compound, space group, theory, remark, result
"32 µm of 3C-GaN, doped to 2e15 cm⁻³", -, VASP (mBJ), -, "electron drift velocity v_n at electrical breakdown 1.05 10⁷ cm/s; hole-initiated impact ionisation threshold (E_th,h) 4.04 eV"
"mixed I/NC-functionalized 3C-SiC(111) (Si face, I:NC = 2:1)", -, VASP (PBE), counted from the hydrogen-terminated face, surface stress increment -9.32 N/m
Hf(HPO3)2, P-3, r2SCAN+rVV10, -, ΔE_f -2.36 eV/atom
Tl3InCl4, No. 221, r2SCAN+rVV10, -, calculated min. direct gap 1.52 eV